amorphous SiO2 with 4.1 OH per nm², reaction [C2H2N3]* + MoO2Cl2 → Cl* + [C2H2N3]MoO2Cl at a full inhibitor layer of 1,2,4-triazole (bound by triazole + OH* → C2H2N3* + H2O; 3.4 per nm²), less one molecule per cell,, 1.45 nm² cell, gas at 10 Pa | transition-state theory on HSE06-D3(BJ)//r2SCAN+rVV10 (remark: not checked against measurements; one patch of a glass that a learned potential made; the slab has a lower form; with estimated vibrations) | log10 of the net rate per site in s⁻¹, ignoring competing reactions (250 °C) -0.5 | log10 of the net rate per site in s⁻¹, ignoring competing reactions (400 °C) -0.6 | log10 of the net rate per site in s⁻¹, ignoring competing reactions (550 °C) -0.6